- rhombohedral Au$_6$RhZn$_{12}$ (space group R$\bar{3}$m, rhombohedral): r2SCAN number of 4d electrons per rhodium atom in filled states 8.8, occupied Rh 4d band centre relative to E$_F$ -2.62 eV, number of 5d electrons per gold atom in filled states 9.8, occupied Au 5d band centre relative to E$_F$ -4.90 eV, number of 3d electrons per zinc atom in filled states 10, occupied Zn 3d band centre relative to E$_F$ -7.66 eV
- Ca2H3Cl (space group P-3m1): r2SCAN number of 1s electrons per hydrogen atom in filled states 1.7, barycentre of the filled part of the H 1s band referenced to the valence band edge E$_v$ -3.77 eV, number of 3p electrons per chlorine atom in filled states 5.8, barycentre of the filled part of the Cl 3p band referenced to the valence band edge E$_v$ -5.85 eV